DFT results

crystal & symmetry & theory & remark & energy relative to the I41md ordering [meV per atom] \\
\hline
AlIrO4 & P-42_1m, tetragonal & AM05 & doubtful: it includes the strain energy of another functional's geometry & 8.891 \\
Hf4CO & Pmmm & MS-B86bl & doubtful: it includes the strain energy of another functional's geometry & 11.48 \\
AlPtO4 & P-42_1m, tetragonal & RPA@r2SCAN & - & 4.763 \\
IrTiO4 & Pmmm, orthorhombic & DFT-HSE06 & doubtful: it includes the strain energy of another functional's geometry & -27.07 \\
ZrSnO4 & Pmmm & LAK & doubtful: it includes the strain energy of another functional's geometry & -24.44 \\
Zr4NO & Cmmm, orthorhombic & MACE-MPA-0 (machine-learned potential) & - & -1.057 \\
VTiO4 & P-42_1m, tetragonal & MACE-MPA-0 (machine-learned potential) & - & -1.328 \\
VGeO4 & Pmmm, orthorhombic & PET-OMat-S (machine-learned potential) & - & 7.514 \\